With PET-OMat-S (machine-learned potential), we obtain for ZrWTe8 [P422] (+2.4% uniaxial strain along [110]) an E_strain of 2.388 meV per atom and a uniaxial stress σ (positive in tension) of 1.008 GPa.
With PBE+D3(BJ), we obtain for WSeTe [P-6m2] (under biaxial strain of +0.75% in the (0001) plane) an E_strain of 1.436 meV per atom and a mean biaxial stress (tension positive) of 1.407 GPa.
With SevenNet-l3i5 (machine-learned potential), we obtain for a nanosheet of VMoO5 (vanadyl molybdate) (uniaxial ΔL/L0 = +1% along the in-plane direction orthogonal to a shortest lattice vector) an E_strain of -0.203 meV per atom and a uniaxial stress (tension positive) of -0.150 N/m.
With SevenNet-l3i5 (machine-learned potential), we obtain for Co2PtNiSi4 [Pm] (+2.4% axial strain along [010] at fixed cross-section) an E_strain of 3.927 meV per atom and a uniaxial stress σ (positive in tension) of 4.040 GPa.